Q: What does rev-vdW-DF2 give for Ti(cyclo[CCHCHCHCH])(N(CH3)2)3 adsorbed on Si-terminated C49-TiSi2(021) (axes a < c < b)?
A: The longest Ti-C bond length within the adsorbate is 2.60 Å and the longest C-C bond length within the adsorbate is 1.44 Å.